- ZrPt2S2Se4 (Cm): r²SCAN+D3(BJ) volume 22 Å³/atom
- Nb4Ta3 (R3m): PBEsol volume 18 Å³/atom
- Cl2H5P (Imm2): r²SCAN+D3(BJ) volume 18 Å³/atom
- MoS2Se2Sn (C2/m): vdW-DF3-opt2 volume 22 Å³/atom